DFT results

slab model of the monoclinic ZrO<sub>2</sub> (-111) surface (P21/c, free-standing, 6 cation layers), bare, 1 Hf_Zr per 44 Å² cell, dopants in the surface cation layer
functional: r2SCAN+rVV10
remark: this method missed its lab check
segregation energy from the film's middle (negative if favorable): 0.074 eV per Hf